Simulation summary

CeNiAs in P-6m2, No. 187 by DFT (r2SCAN) → V_zz(Ni) 6.47 ×10²¹ V/m², EFG asymmetry parameter η at the Ni site 0.00, absolute value of eQV_zz/h at the nickel nucleus 25.3 MHz, position of the highest-frequency peak in the nickel NQR spectrum 12.7 MHz, V_zz(As) -3.69 ×10²¹ V/m², EFG asymmetry parameter η at the As site 0.00
KAsO3 in P212121, No. 19 by DFT (r2SCAN) → V_zz(K) -1.36 ×10²¹ V/m², EFG asymmetry parameter η at the K site 0.71, absolute value of eQV_zz/h at the potassium nucleus 1.98 MHz, position of the highest-frequency peak in the potassium NQR spectrum 1.07 MHz, V_zz(As) -20.0 ×10²¹ V/m², EFG asymmetry parameter η at the As site 0.57
Ba(OH)F in Pmn21, No. 31 by DFT (r2SCAN) → V_zz(F) 0.76 ×10²¹ V/m², EFG asymmetry parameter η at the F site 0.02
Ba2Fe3B5 in C2, No. 5 by DFT (r2SCAN) → V_zz(Ba) -23.5 ×10²¹ V/m², EFG asymmetry parameter η at the Ba site 0.14, absolute value of eQV_zz/h at the barium nucleus 134 MHz, position of the highest-frequency peak in the barium NQR spectrum 67.2 MHz
Y2PdSi3 in Fmmm by DFT (r2SCAN) → V_zz(Pd) 6.58 ×10²¹ V/m², EFG asymmetry parameter η at the Pd site 0.02, absolute value of eQV_zz/h at the palladium nucleus 105 MHz, position of the highest-frequency peak in the palladium NQR spectrum 31.5 MHz
Hf4RhGa3 in Pmm2, No. 25 by DFT (r2SCAN) → V_zz(Rh) -7.16 ×10²¹ V/m², EFG asymmetry parameter η at the Rh site 0.82
Rb2SnAs2 in Ibam, No. 72 by r2SCAN+rVV10 → V_zz(Rb) 4.49 ×10²¹ V/m², EFG asymmetry parameter η at the Rb site 0.74, absolute value of eQV_zz/h at the rubidium nucleus 14.5 MHz, position of the highest-frequency peak in the rubidium NQR spectrum 7.88 MHz, V_zz(Sn) -0.51 ×10²¹ V/m², EFG asymmetry parameter η at the Sn site 0.56
Eu2GeSe4 in P21/m, No. 11 by r2SCAN+rVV10 → V_zz(Ge) 1.42 ×10²¹ V/m², EFG asymmetry parameter η at the Ge site 0.21, absolute value of eQV_zz/h at the germanium nucleus 6.74 MHz, position of the highest-frequency peak in the germanium NQR spectrum 1.12 MHz